Computed values

## reaction Ti(N(CH3)2)2Cl2* + SiH3* → Ti(N(CH3)2)2Cl* + SiH3Cl* on Si-terminated C49-TiSi2(021) (axes a < c < b)
rev-vdW-DF2 results
Ti-Cl distance in the transition state (breaking bond): 4.18 Å
Cl-Si distance in the transition state (forming bond): 2.53 Å
magnitude of the transition state's imaginary frequency (rigid slab): 128 cm-1
net Bader charge on the adsorbate in the transition state: -0.95 e
zero-point correction to the forward barrier: -0.01 eV

## the reaction TiCl4* → TiCl3* + Cl* on Al-terminated Al3Ti(110) precovered with 17.9 Ti per nm², 1.4 nm² cell
rev-vdW-DF2 results
remark: the surface itself rearranges
Ti-Cl distance in the transition state (breaking bond): 3.02 Å
magnitude of the transition state's imaginary frequency (rigid slab): 59 cm-1
net Bader charge on the adsorbate in the transition state: -2.21 e
zero-point correction to the forward barrier: -0.01 eV